{"compound": "MgPdSn", "space_group": "F-43m", "method": "r²SCAN", "DOS(EF) [per eV per atom]": 0.42}
{"compound": "Ca3Mg4Zn4", "space_group": "Immm", "method": "r²SCAN", "DOS(EF) [per eV per atom]": 0.61}
{"compound": "SrCoNi", "space_group": "Imma", "method": "r²SCAN", "DOS(EF) [per eV per atom]": 0.55}
{"compound": "Ag3Bi8Sr4", "space_group": "P-4m2", "method": "r2SCAN+rVV10", "DOS(EF) [per eV per atom]": 0.57}